First-principles data

[B3LYP-D4/C-PCM with 12 explicit outer waters] neutral complex [WO(C4H4O6)(OH)(H2O)] in water, square pyramidal, doublet, ligand bound by 1 alcohol O and 1 carboxyl O, protonated at alcohol O and carboxyl O; ligand, in any protonation state: L-tartrate: mean bond length from W to the ligand's alcohol O = 1.965 Å, mean bond length from W to the ligand's carboxyl O = 2.043 Å, mean bond length from W to oxo = 1.716 Å, mean bond length from W to hydroxide = 1.966 Å, mean bond length from W to water = 2.044 Å, number of hydrogen bonds donated to the outer waters = 4